| Formula | Space group | System | Functional | Lowest Γ-point phonon frequency excluding acoustic modes (imaginary reported as negative) [cm⁻¹] |
|---|---|---|---|---|
| Ba2HgZnO4 | P4/mmm | -1% biaxial strain in the (001) plane | MACE-MPA-0 (machine-learned potential) | 48.82 |